PET-OMat-S (machine-learned potential) predicts that SrCa2NSb (P4/mmm) has an elastic tensor component C$_{44}$ of 40.04 GPa, a ν$_{H}$ of 0.171, a longitudinal sound velocity v$_{l}$ (polycrystalline) of 5.245 km/s, an isotropic aggregate V$_{S}$ of 3.303 km/s and a θ$_{D}$ from the mean sound velocity of 370.4 K.